| Crystal | Case | Method | Remark | Result |
|---|---|---|---|---|
| OH-terminated amorphous HfO2 (6.7 OH nm⁻²) | reaction O-H* + Hf(NEtMe)4 → O-Hf(NEtMe)3* + HNEtMe (Hf(NEtMe)4 = tetrakis(ethylmethylamido)hafnium), 1.19 nm² cell, gas at 10 Pa | transition-state theory on ωB97M-V//r²SCAN+rVV10 | r2SCAN+rVV10 missed its lab check on sticking probabilities; an upper limit; one patch of a glass that a learned potential made | log10 of the reaction probability at 250 °C 0.0 |
| bare (110) face of tungsten | reaction Mo(C6H6)2 → C12H11Mo* + H* (by C-H scission) at a full inhibitor layer of aniline (bound by aniline → C6H6N* + ½ H2; 2.7 per nm²), less one molecule per cell,, 1.48 nm² cell, gas at 10 Pa | transition-state theory on optB88-vdW//r²SCAN+rVV10 | not checked against measurements; a spectator ligand has slipped on or left its metal; a structure isn't fully relaxed; an unconfirmed saddle; other bonds change too; with estimated vibrations | log10 of the reaction probability at 250 °C 0.0 |
| OH-terminated amorphous Al2O3 (7.2 OH nm⁻²) | reaction O-H* + MoF6 → O-MoF5* + HF at a full inhibitor layer of acetic acid (bound by AcOH + OH* → C2H3O2* + H2O; 5.4 per nm²), 1.11 nm² cell, gas at 10 Pa | transition-state theory on r²SCAN+rVV10 | not checked against measurements; from a constrained structure, not a true saddle; one patch of a glass that a learned potential made; the constraint may raise the top; the inhibitors move aside, over an unknown barrier; the reference layer relaxed to a lower form; the slab has a lower form; the true top may be higher; with estimated vibrations | log10 of the reaction probability at 400 °C -21.8 |
| hydroxylated hexagonal La2O3(0001) (10.0 OH/nm²) | reaction O-H* + MoCl5 → O-MoCl4* + HCl at a full inhibitor layer of aniline (bound by aniline + OH* → C6H6N* + H2O; 3.3 per nm²), less one molecule per cell,, 1.20 nm² cell, gas at 10 Pa | transition-state theory on optB88-vdW//r²SCAN+rVV10 | not checked against measurements; from a constrained structure, not a true saddle; the slab has a lower form; the surface has many forms, and lower ones may exist; the true top may be higher; with estimated vibrations | log10 of the reaction probability at 400 °C 0.0 |
| OH-terminated amorphous TiO2 (4.1 OH nm⁻²) | reaction O-H* + Ru(EtCp)(dmpd) → O-Ru(EtCp)* + Hdmpd (Ru(EtCp)(dmpd) = (2,4-dimethylpentadienyl)(ethylcyclopentadienyl)ruthenium), 1.46 nm² cell, gas at 10 Pa | transition-state theory on optB88-vdW//r²SCAN+rVV10 | r2SCAN+rVV10 missed its lab check on sticking probabilities; a lower path may exist; one patch of a glass that a learned potential made | log10 of the reaction probability at 250 °C -0.1 |
| bare (111) face of rhodium | reaction [C4H9S]* + MoCl5 → Cl* + [C4H9S]MoCl4 at a full inhibitor layer of butanethiol (bound by BuSH → C4H9S* + ½ H2; 7.0 per nm²), 0.99 nm² cell, gas at 10 Pa | transition-state theory on r²SCAN+rVV10 | not checked against measurements; a surface atom is drawn up, over an unknown barrier; an inhibitor lifts off the surface, over an unknown barrier; from a constrained structure, not a true saddle; r2SCAN+rVV10's magnetism here may be an artefact; with estimated vibrations | log10 of the reaction probability at 400 °C -27.4 |
| TiN (100), bare | reaction Ru(EtCp)2 → C14H17Ru* + H* (by C-H scission, on the surface's metal atoms; Ru(EtCp)2 = bis(ethylcyclopentadienyl)ruthenium) at a full inhibitor layer of benzaldehyde (bound by benzaldehyde → benzaldehyde*; 2.2 per nm²), less one molecule per cell,, 1.78 nm² cell, gas at 10 Pa | transition-state theory on rev-vdW-DF2//r²SCAN+rVV10 | not checked against measurements; a higher saddle may lie on the way; no saddle was found; the products lie above the transition state; with estimated vibrations | log10 of the reaction probability at 250 °C -1.4 |
| Si(100)-(2×1) with one Si–NH2 and one Si–H per dimer and all Si–NH2 sites along the same edge of the row | reaction N-H* + MoCl5 → N-MoCl4* + HCl, 1.18 nm² cell, gas at 10 Pa | transition-state theory on HSE06-D3(BJ)//r²SCAN+rVV10 | r2SCAN+rVV10 missed its lab check on sticking probabilities; a higher saddle may lie on the way; the saddle covers only part of the step; the saddle may be that of another motion | log10 of the reaction probability at 250 °C 0.0 |